Calculated properties

We ran r²SCAN on O on N's site next to O on N's site in wurtzite AlN [P63mc] (charge 0, C1 symmetry) and found that its ⟨d(O–Al)⟩ (3 neighbors, defect O with the smaller minimum O–Al distance) is 1.810 angstrom, its mean O–Al distance over 3 neighbors of the defect O with the longer nearest-Al distance is 1.854 angstrom and its total spin moment m_spin is 0 Bohr magnetons.